Zr3O2 (R-3c, No. 167), (10-11) surface plane, 13.8 Å film / SevenNet-l3i5 (machine-learned potential) / surface energy per unit area: 0.66 J/m²
InGaAsSb (P2221, No. 17), (1 1 0) surface plane, 17.3 Å film / DFT (r2SCAN) / surface energy per unit area: 0.48 J/m²
Zr4AgZn (P4/mmm, No. 123), (1 0 1) surface plane, 9.4 Å film / SevenNet-0 (machine-learned potential) / surface energy per unit area: 1.63 J/m²
θ-CuGa2 (P4/mmm), (001) surface, 17.3 Å film / PET-MAD-S 1.6 (machine-learned potential) / surface energy per unit area: 1.04 J/m²
Sr2IrAuIn4 (Amm2, No. 38), (0 1 0) surface plane, 11.2 Å film / DFT-PBEsol / surface energy per unit area: 0.99 J/m²
Ca3Zn2As4 (C2/m, No. 12), (0 1 0) surface plane, 6.2 Å film / DFT (r2SCAN) / surface energy per unit area: 0.91 J/m²
Sr3In4Al2 (C2/m, No. 12), (0 1 0) surface plane, 4.9 Å film / HISS (remark: doubtful: it includes the strain energy of another functional's geometry) / surface energy per unit area: 0.75 J/m²
ZrGe2O6 (P-31m, No. 162), (11-20) surface plane, 9.8 Å film / rigid-ion Morse (force field) / surface energy per unit area: 2.12 J/m²